{"compound": "Ir", "space_group": "Fm-3m, #225", "system": "cleavage through a sheet of Ge on Ir sites in the (111) plane, 3.91 Ge per nm² or 1 per 4 primitive cells of the plane, neutral cell, cut between atomic planes 2.22 Å apart", "method": "r²SCAN+rVV10 on r²SCAN geometries", "remark": "not checked against measurements", "rigid ΔW_sep per Ge atom (doped minus pure crystal) [eV]": -1.04, "rigid-block cohesive strength estimated at the separation of maximum traction in r2SCAN [GPa]": 39.1, "relative change in maximum cleavage stress with respect to the pristine crystal, estimated at the separation where the r²SCAN traction peaks [%]": -13.3}